Computed values

trigonal SrMg5P4 (P-3m1, No. 164) was studied in r²SCAN, where its static dielectric constant ε0 equals 17.0.
Within r²SCAN, Ag3SbS4 (I-42m) is found to have a static dielectric constant ε0 of 11.3.